{"formula": "ordered Ge2.5Si0.5N4", "sg": "Pm", "xc": "HSE", "calculated widest gap near the Fermi level [eV]": 4.124, "calculated gap between filled and empty levels [eV]": 4.124}
{"formula": "(001)-oriented WAg4O4 surface", "sg": "I4/mmm", "case": "9.7 Å film", "xc": "r²SCAN", "mean distance to the nearest neighbour [Å]": 2.111, "distance between the film's outermost nuclei [Å]": 7.735, "shortest distance between two atoms [Å]": 1.881}
{"formula": "(11-20)-oriented O3-type CrNaS2 surface", "sg": "R-3m", "case": "7.1 Å film", "xc": "GGA-PBEsol", "electron affinity [eV]": 3.92}
{"formula": "AlGaIn2O6", "sg": "P-6m2", "xc": "HSE06@PBE", "calculated widest gap near the Fermi level [eV]": 3.521, "calculated gap between filled and empty levels [eV]": 3.521}
{"formula": "HfTiO4", "sg": "P21212", "case": "(010) surface, 10.1 Å film", "xc": "GGA-PBEsol", "electron affinity [eV]": 3.91}
{"formula": "(110)-oriented GaP surface", "case": "5.8 Å film", "xc": "HSE06@PBE", "ionization energy [eV]": 5.85, "observed": "ionisation energy = 5.98 eV (single crystal, (110) face, 1x1 surface)"}
{"formula": "NiCo2Si6", "sg": "P-3m1", "xc": "GGA-PBE", "remark": "doubtful: it includes the strain energy of another functional's geometry", "formation energy [eV/atom]": -0.38}
{"formula": "(001)-oriented cristobalite-type GeO2 surface", "sg": "P4_12_12", "case": "9.1 Å film", "xc": "HSE06@PBE", "calculated smallest direct gap [eV]": 3.869, "observed": "bulk GeO2 (rutile, P42/mnm): band gap = 4.6 eV"}
{"formula": "ordered GaSe0.75S0.25", "sg": "Pm", "case": "point defect I_Se (site 3 of 3), 1 in 12", "xc": "r2SCAN+D3(BJ)", "lattice constant a [Å]": 6.476, "lattice constant b [Å]": 3.734, "lattice constant c [Å]": 8.246, "mean distance from the doped site to its 3 nearest neighbours [Å]": 2.771, "change in volume per atom [%]": 1.289}
{"formula": "AgGaBr4", "sg": "C2/m", "xc": "PBE+D3(BJ)", "mean electron effective mass [m_e]": 0.35}
{"formula": "Al4CdMgO8", "sg": "F-43m", "case": "point defect Li_i[0], 28-atom cell", "xc": "GGA-PBE", "largest shift of a host atom [Å]": 0.329}
{"formula": "AuInSe2", "sg": "R3m", "case": "sheet, 2 layers", "xc": "PBE+D3", "remark": "doubtful", "work function [eV]": 4.20}